Computed values

## Cr3Mo3Si2 (space group R-3), 2 + 2 superlattice
mBEEF results
formation energy from the elements: -0.13 eV per atom

## K2AlInSb2 (space group Cm, monoclinic), 1 + 1 superlattice
PET-OMAD-S (machine-learned potential) results
average volume per atom: 33.7 A^3/atom

## HfVSe4 (space group P-3m1, trigonal), 2 + 2 superlattice
r2SCAN+D3(BJ) results
electronic density of states near the Fermi level (within about 0.4 eV): 0.400 states/eV per atom
spin polarization around the Fermi energy: 73.99 %
largest on-site spin moment: 1.467 μ_B

## Rb2MnBr4 (space group I4/mmm)
PBEsol+SOC results
remark: not the ground state
magnetic moment: 0.71 Bohr magnetons per atom